First-principles data

With r2SCAN, we obtain for Ga3AuAg4 (No. 139) an intraband plasma frequency of 7.69 eV, a √⟨v_F²⟩ of 11.3 ×10⁵ m/s, a ρλ of 9.92 ×10⁻¹⁶ Ω m², a lowest plasma frequency ω_p of 6.75 eV, a largest intraband plasma frequency of 8.12 eV and a product of bulk resistivity and mean free path (ρ_0λ) along the optimal axis of 8.86 ×10⁻¹⁶ Ω m².

With r2SCAN, we obtain for SnRh2Y (No. 194) an intraband plasma frequency of 4.02 eV, a √⟨v_F²⟩ of 4.39 ×10⁵ m/s, a ρλ of 14.8 ×10⁻¹⁶ Ω m², a lowest plasma frequency ω_p of 3.15 eV, a largest intraband plasma frequency of 4.38 eV and a product of bulk resistivity and mean free path (ρ_0λ) along the optimal axis of 12.5 ×10⁻¹⁶ Ω m².

Calculations on GaPd2MgLa (No. 119) with r2SCAN yield an intraband plasma frequency of 4.85 eV, a √⟨v_F²⟩ of 5.87 ×10⁵ m/s, a ρλ of 12.7 ×10⁻¹⁶ Ω m², a lowest plasma frequency ω_p of 3.97 eV, a largest intraband plasma frequency of 5.24 eV and a product of bulk resistivity and mean free path (ρ_0λ) along the optimal axis of 10.8 ×10⁻¹⁶ Ω m².

With r2SCAN, we obtain for Rh2TaIn (Pmmm) an intraband plasma frequency of 5.04 eV, a √⟨v_F²⟩ of 5.07 ×10⁵ m/s, a ρλ of 10.3 ×10⁻¹⁶ Ω m², a lowest plasma frequency ω_p of 3.27 eV, a largest intraband plasma frequency of 5.85 eV and a product of bulk resistivity and mean free path (ρ_0λ) along the optimal axis of 7.54 ×10⁻¹⁶ Ω m².

With r2SCAN, we obtain for Er2Re3Si5 (P4/mnc) an intraband plasma frequency of 2.04 eV, a √⟨v_F²⟩ of 2.68 ×10⁵ m/s, a ρλ of 34.6 ×10⁻¹⁶ Ω m², a lowest plasma frequency ω_p of 1.26 eV, a largest intraband plasma frequency of 3.06 eV and a product of bulk resistivity and mean free path (ρ_0λ) along the optimal axis of 16.7 ×10⁻¹⁶ Ω m².

With r2SCAN, we obtain for Co5La (No. 74) an intraband plasma frequency of 3.35 eV, a √⟨v_F²⟩ of 2.92 ×10⁵ m/s, a ρλ of 17.2 ×10⁻¹⁶ Ω m², a lowest plasma frequency ω_p of 3.10 eV, a largest intraband plasma frequency of 3.66 eV and a product of bulk resistivity and mean free path (ρ_0λ) along the optimal axis of 16.1 ×10⁻¹⁶ Ω m².

With r2SCAN, we obtain for Y2NiSn (P21/m) an intraband plasma frequency of 2.36 eV, a √⟨v_F²⟩ of 3.73 ×10⁵ m/s, a ρλ of 36.5 ×10⁻¹⁶ Ω m², a lowest plasma frequency ω_p of 1.27 eV, a largest intraband plasma frequency of 2.79 eV and a product of bulk resistivity and mean free path (ρ_0λ) along the optimal axis of 27.0 ×10⁻¹⁶ Ω m².

Calculations on InPtMg2 (No. 194) with r2SCAN yield an intraband plasma frequency of 5.55 eV, a √⟨v_F²⟩ of 8.74 ×10⁵ m/s, a ρλ of 14.9 ×10⁻¹⁶ Ω m², a lowest plasma frequency ω_p of 4.05 eV, a largest intraband plasma frequency of 6.17 eV and a product of bulk resistivity and mean free path (ρ_0λ) along the optimal axis of 12.7 ×10⁻¹⁶ Ω m².

Calculations on Cd4Sr2Ba (No. 71) with r2SCAN yield an intraband plasma frequency of 3.41 eV, a √⟨v_F²⟩ of 4.20 ×10⁵ m/s, a ρλ of 20.0 ×10⁻¹⁶ Ω m², a lowest plasma frequency ω_p of 3.10 eV, a largest intraband plasma frequency of 3.64 eV and a product of bulk resistivity and mean free path (ρ_0λ) along the optimal axis of 17.9 ×10⁻¹⁶ Ω m².

Calculations on Zr4Zn2In (Cc) with r2SCAN yield an intraband plasma frequency of 1.20 eV, a √⟨v_F²⟩ of 1.46 ×10⁵ m/s, a ρλ of 54.0 ×10⁻¹⁶ Ω m², a lowest plasma frequency ω_p of 0.95 eV, a largest intraband plasma frequency of 1.36 eV and a product of bulk resistivity and mean free path (ρ_0λ) along the optimal axis of 43.6 ×10⁻¹⁶ Ω m².

Calculations on Al3Cr4Y2C3 (No. 15) with r2SCAN yield an intraband plasma frequency of 1.35 eV, a √⟨v_F²⟩ of 1.56 ×10⁵ m/s, a ρλ of 48.9 ×10⁻¹⁶ Ω m², a lowest plasma frequency ω_p of 1.18 eV, a largest intraband plasma frequency of 1.45 eV and a product of bulk resistivity and mean free path (ρ_0λ) along the optimal axis of 43.1 ×10⁻¹⁶ Ω m².

With r2SCAN, we obtain for PtBa (No. 63) an intraband plasma frequency of 1.12 eV, a √⟨v_F²⟩ of 4.24 ×10⁵ m/s, a ρλ of 183 ×10⁻¹⁶ Ω m², a lowest plasma frequency ω_p of 0.82 eV, a largest intraband plasma frequency of 1.39 eV and a product of bulk resistivity and mean free path (ρ_0λ) along the optimal axis of 120 ×10⁻¹⁶ Ω m².

Calculations on Sn3NiY3 (No. 12) with r2SCAN yield an intraband plasma frequency of 2.32 eV, a √⟨v_F²⟩ of 3.21 ×10⁵ m/s, a ρλ of 31.0 ×10⁻¹⁶ Ω m², a lowest plasma frequency ω_p of 2.06 eV, a largest intraband plasma frequency of 2.55 eV and a product of bulk resistivity and mean free path (ρ_0λ) along the optimal axis of 25.1 ×10⁻¹⁶ Ω m².

Calculations on Al3AuY (No. 107) with r2SCAN yield an intraband plasma frequency of 4.28 eV, a √⟨v_F²⟩ of 7.57 ×10⁵ m/s, a ρλ of 21.8 ×10⁻¹⁶ Ω m², a lowest plasma frequency ω_p of 3.53 eV, a largest intraband plasma frequency of 4.61 eV and a product of bulk resistivity and mean free path (ρ_0λ) along the optimal axis of 20.1 ×10⁻¹⁶ Ω m².

Calculations on Cr2KF12 (No. 2) with r2SCAN+U+rVV10 yield an intraband plasma frequency of 0.49 eV, a √⟨v_F²⟩ of 0.44 ×10⁵ m/s, a ρλ of 95.8 ×10⁻¹⁶ Ω m², a lowest plasma frequency ω_p of 0.14 eV, a largest intraband plasma frequency of 0.76 eV and a product of bulk resistivity and mean free path (ρ_0λ) along the optimal axis of 41.4 ×10⁻¹⁶ Ω m².

Calculations on InZnPt (No. 189) with r2SCAN yield an intraband plasma frequency of 5.35 eV, a √⟨v_F²⟩ of 8.43 ×10⁵ m/s, a ρλ of 15.2 ×10⁻¹⁶ Ω m², a lowest plasma frequency ω_p of 5.23 eV, a largest intraband plasma frequency of 5.59 eV and a product of bulk resistivity and mean free path (ρ_0λ) along the optimal axis of 14.8 ×10⁻¹⁶ Ω m².

Calculations on CuMnIn2Te4 (I-42m) with r2SCAN+rVV10 yield an intraband plasma frequency of 2.14 eV, a √⟨v_F²⟩ of 3.62 ×10⁵ m/s, a ρλ of 45.3 ×10⁻¹⁶ Ω m², a lowest plasma frequency ω_p of 2.11 eV, a largest intraband plasma frequency of 2.20 eV and a product of bulk resistivity and mean free path (ρ_0λ) along the optimal axis of 42.9 ×10⁻¹⁶ Ω m².

Calculations on Al2Fe6B (No. 225) with r2SCAN yield an intraband plasma frequency of 4.81 eV, a √⟨v_F²⟩ of 3.59 ×10⁵ m/s, a ρλ of 9.90 ×10⁻¹⁶ Ω m² and a spin polarization of the current of 48 %.

With r2SCAN, we obtain for Ir5RuCr2 (No. 38) an intraband plasma frequency of 5.94 eV, a √⟨v_F²⟩ of 4.98 ×10⁵ m/s, a ρλ of 7.61 ×10⁻¹⁶ Ω m², a lowest plasma frequency ω_p of 5.61 eV, a largest intraband plasma frequency of 6.51 eV and a product of bulk resistivity and mean free path (ρ_0λ) along the optimal axis of 6.31 ×10⁻¹⁶ Ω m².

Calculations on ZnPdTi (No. 129) with r2SCAN yield an intraband plasma frequency of 4.97 eV, a √⟨v_F²⟩ of 5.15 ×10⁵ m/s, a ρλ of 11.3 ×10⁻¹⁶ Ω m², a lowest plasma frequency ω_p of 3.42 eV, a largest intraband plasma frequency of 5.58 eV and a product of bulk resistivity and mean free path (ρ_0λ) along the optimal axis of 9.33 ×10⁻¹⁶ Ω m².

With r2SCAN+rVV10, we obtain for Ba6Bi3O2 (I4/mmm) an intraband plasma frequency of 1.58 eV, a √⟨v_F²⟩ of 2.45 ×10⁵ m/s, a ρλ of 55.6 ×10⁻¹⁶ Ω m², a lowest plasma frequency ω_p of 0.30 eV, a largest intraband plasma frequency of 1.92 eV and a product of bulk resistivity and mean free path (ρ_0λ) along the optimal axis of 37.5 ×10⁻¹⁶ Ω m².

Calculations on PdHf6C4 (No. 63) with r2SCAN yield an intraband plasma frequency of 2.92 eV, a √⟨v_F²⟩ of 4.15 ×10⁵ m/s, a ρλ of 25.9 ×10⁻¹⁶ Ω m², a lowest plasma frequency ω_p of 1.57 eV, a largest intraband plasma frequency of 3.97 eV and a product of bulk resistivity and mean free path (ρ_0λ) along the optimal axis of 14.2 ×10⁻¹⁶ Ω m².

With r2SCAN, we obtain for Ni10ZrLa (No. 47) an intraband plasma frequency of 3.38 eV, a √⟨v_F²⟩ of 2.90 ×10⁵ m/s, a ρλ of 14.5 ×10⁻¹⁶ Ω m², a lowest plasma frequency ω_p of 2.87 eV, a largest intraband plasma frequency of 3.78 eV and a product of bulk resistivity and mean free path (ρ_0λ) along the optimal axis of 11.6 ×10⁻¹⁶ Ω m².

Calculations on CrTi2Ge6 (No. 21) with r2SCAN yield an intraband plasma frequency of 2.88 eV, a √⟨v_F²⟩ of 4.05 ×10⁵ m/s, a ρλ of 26.1 ×10⁻¹⁶ Ω m², a lowest plasma frequency ω_p of 1.50 eV, a largest intraband plasma frequency of 3.52 eV and a product of bulk resistivity and mean free path (ρ_0λ) along the optimal axis of 17.2 ×10⁻¹⁶ Ω m².

With r2SCAN, we obtain for SnAl2Ba3Si (No. 44) an intraband plasma frequency of 2.02 eV, a √⟨v_F²⟩ of 3.79 ×10⁵ m/s, a ρλ of 47.7 ×10⁻¹⁶ Ω m², a lowest plasma frequency ω_p of 0.61 eV, a largest intraband plasma frequency of 2.81 eV and a product of bulk resistivity and mean free path (ρ_0λ) along the optimal axis of 25.8 ×10⁻¹⁶ Ω m².

Calculations on Ag3TiTe4 (P-43m) with r2SCAN+rVV10 yield an intraband plasma frequency of 1.97 eV, a √⟨v_F²⟩ of 1.99 ×10⁵ m/s and a ρλ of 29.4 ×10⁻¹⁶ Ω m².

Calculations on BiAu2Ca3 (No. 164) with r2SCAN yield an intraband plasma frequency of 2.55 eV, a √⟨v_F²⟩ of 4.99 ×10⁵ m/s, a ρλ of 41.7 ×10⁻¹⁶ Ω m², a lowest plasma frequency ω_p of 1.95 eV, a largest intraband plasma frequency of 2.81 eV and a product of bulk resistivity and mean free path (ρ_0λ) along the optimal axis of 35.4 ×10⁻¹⁶ Ω m².

With r2SCAN, we obtain for VTa3 (No. 63) an intraband plasma frequency of 3.86 eV, a √⟨v_F²⟩ of 3.09 ×10⁵ m/s, a ρλ of 11.4 ×10⁻¹⁶ Ω m², a lowest plasma frequency ω_p of 3.73 eV, a largest intraband plasma frequency of 4.07 eV and a product of bulk resistivity and mean free path (ρ_0λ) along the optimal axis of 10.5 ×10⁻¹⁶ Ω m².

Calculations on MoCrNiRh (Pmmm) with r2SCAN yield an intraband plasma frequency of 5.13 eV, a √⟨v_F²⟩ of 4.40 ×10⁵ m/s, a ρλ of 9.15 ×10⁻¹⁶ Ω m², a lowest plasma frequency ω_p of 4.63 eV, a largest intraband plasma frequency of 5.65 eV and a product of bulk resistivity and mean free path (ρ_0λ) along the optimal axis of 8.17 ×10⁻¹⁶ Ω m².

Calculations on IrRu2 (No. 63) with r2SCAN yield an intraband plasma frequency of 7.86 eV, a √⟨v_F²⟩ of 6.45 ×10⁵ m/s, a ρλ of 5.41 ×10⁻¹⁶ Ω m², a lowest plasma frequency ω_p of 6.80 eV, a largest intraband plasma frequency of 8.57 eV and a product of bulk resistivity and mean free path (ρ_0λ) along the optimal axis of 4.44 ×10⁻¹⁶ Ω m².

Calculations on Ga3AgLa2 (No. 69) with r2SCAN yield an intraband plasma frequency of 2.82 eV, a √⟨v_F²⟩ of 3.25 ×10⁵ m/s, a ρλ of 22.6 ×10⁻¹⁶ Ω m², a lowest plasma frequency ω_p of 2.57 eV, a largest intraband plasma frequency of 3.03 eV and a product of bulk resistivity and mean free path (ρ_0λ) along the optimal axis of 17.5 ×10⁻¹⁶ Ω m².

Calculations on Sn3LaBa4O12 (No. 229) with r2SCAN yield an intraband plasma frequency of 1.07 eV, a √⟨v_F²⟩ of 1.20 ×10⁵ m/s, a ρλ of 53.1 ×10⁻¹⁶ Ω m² and a spin polarization of the current of -100 %.